Calculated properties

4H polytype of SiC (P6₃mc) in which thallium occupies 1.56% of the carbon sites (7.6×10²⁰ dopants per cm³), neutral impurity under periodic boundary conditions, hexagonal-layer site surrounded by 4 Si, site-symmetry group 3m, cell held at the undoped r2SCAN lattice, without spin-orbit coupling
functional: HSE06 on r²SCAN geometries
remark: not checked against measurements; another form is close in energy, and other methods may prefer it
calculated centroid of the lowest minority-spin in-gap impurity band above the VBM: 1.42 eV
calculated bottom of the lowest minority-spin dopant-induced band in the gap, with respect to the VBM: 1.37 eV
calculated top of the lowest impurity band in the minority-spin channel in the band gap, measured from the valence band maximum: 1.43 eV
occupation of the lowest in-gap minority-spin impurity band: 100 %
Tl character of the lowest minority spin in-gap impurity band: 31 %
neighbor-atom character around Tl of the lowest in-gap impurity band in the minority-spin channel: 26 %

4H-SiC (space group P6₃mc) in which Zn replaces 2.78% of the C atoms (1.3×10²¹ cm⁻³), neutral impurity under periodic boundary conditions, hexagonal-layer site surrounded by 4 Si, site-symmetry group 3m, cell held at the undoped r2SCAN lattice, without spin-orbit coupling
functional: TASK on r²SCAN geometries
remark: not checked against measurements; another form is close in energy, and other methods may prefer it
calculated centroid of the lowest minority-spin in-gap impurity band above the VBM: 1.38 eV
calculated bottom of the lowest minority-spin dopant-induced band in the gap, with respect to the VBM: 1.26 eV
calculated top of the lowest impurity band in the minority-spin channel in the band gap, measured from the valence band maximum: 1.46 eV
occupation of the lowest in-gap minority-spin impurity band: 100 %
Zn character of the lowest minority spin in-gap impurity band: 30 %
neighbor-atom character around Zn of the lowest in-gap impurity band in the minority-spin channel: 30 %